Calculated properties

Task: estimate the ωB97X-D3(BJ) result for the reactant complex of the gas-phase addition MoO2(acac)2 + BH3 → MoH(O)(BH2O)(acac)2 (singlet; acac: acetylacetonate).
Answer: B–H distance (bond broken in the reaction) 1.22 Å, bond order (Mayer) of the B–H bond broken on going from reactants to products 0.96, Mo–H distance (bond formed in the reaction) 3.48 Å, Mayer bond index of the Mo-H bond that the reaction creates 0.00, B–O distance (bond formed in the reaction) 1.58 Å and Mayer bond index of the B-O bond that the reaction creates 0.56